According to r²SCAN+SOC, a neutral Ru vacancy in Ru2GeSn (P4/mmm) (32-atom cell, from the pure elements) has a formation energy of 0.8 eV.